Calculated properties

GGA-PBE gives the (001) face of Ni-Cu compound Ni2Cu3 [No. 12] (4.0 Å thick) (remark: doubtful) a density of states within about 0.2 eV of the Fermi energy of 1.538 states/eV per atom. GGA-PBEsol gives the (11-20) face of Ag-Cu-Al compound AgCuAl3 [No. 156] (4.2 Å thick) (remark: doubtful) a density of states within about 0.2 eV of the Fermi energy of 0.356 states/eV per atom. MS2 gives the (0001) face of Cu-Sn compound Cu3Sn [No. 194] (8.5 Å thick) a density of states within about 0.2 eV of the Fermi energy of 0.284 states/eV per atom. r²SCAN gives the (110) face of Ta-W-Mo compound Ta2W2Mo3 [No. 12] (4.4 Å thick) a density of states within about 0.2 eV of the Fermi energy of 0.909 states/eV per atom. r²SCAN predicts that iridium platinum germanide (IrPtGe2) [No. 31] has a density of states within about 0.2 eV of the Fermi energy of 0.131 states/eV per atom. r²SCAN predicts that the (110) face of ruthenium cobalt silicide (RuCoSi4) [No. 12] (3.6 Å thick) has a density of states within about 0.2 eV of the Fermi energy of 0.599 states/eV per atom. GGA-PBE predicts that 1T-LiTiS2 [P-3m1] has a density of states within about 0.2 eV of the Fermi energy of 0.494 states/eV per atom and a mean magnitude of the group velocity on the Fermi surface of 3.832 10⁵ m/s. GGA-PBE predicts that the Ir-Pt compound IrPt2 [No. 71] has a density of states within about 0.2 eV of the Fermi energy of 1.737 states/eV per atom. optB88-vdW predicts that the C54-titanium disilicide(100) surface (4.8 Å thick) has a density of states within about 0.2 eV of the Fermi energy of 0.643 states/eV per atom. WC predicts that the (11-20) face of Li-Mg-Au-Ga compound Li4Mg2AuGa [No. 160] (4.6 Å thick) (remark: doubtful) has a density of states within about 0.2 eV of the Fermi energy of 0.277 states/eV per atom. GGA-PBE predicts that the (001) surface of SnSTe [F-43m] (11.3 Å film) has a density of states within about 0.2 eV of the Fermi energy of 0.248 states/eV per atom. r²SCAN predicts that the (0001) surface of VAlO3 [R-3] (4.5 Å film) has a density of states within about 0.2 eV of the Fermi energy of 0.864 states/eV per atom, a spin polarisation in the vicinity of the Fermi level of 100 % and a largest on-site spin moment of 1.774 Bohr magnetons. GGA-PBE gives the Hf5CN4(110) surface [No. 87] (15.3 Å thick) a density of states within about 0.2 eV of the Fermi energy of 0.326 states/eV per atom. GGA-PBEsol gives the (001) surface of Zr2TaC2N [I4/mmm] (6.8 Å film) a density of states within about 0.2 eV of the Fermi energy of 0.288 states/eV per atom. GGA-PBE gives a thin (10-10)-oriented layer of scandium copper silicide (ScCuSi) (slab thickness of about 11 Å, indexed in the ordered cell, Sc atoms nearest the surface replaced with Cd) a density of states within about 0.2 eV of the Fermi energy of 0.499 states/eV per atom. PBE+D3(BJ) gives an isolated sheet of 3R-niobium diselenide (3L) a density of states within about 0.2 eV of the Fermi energy of 0.867 states/eV per atom.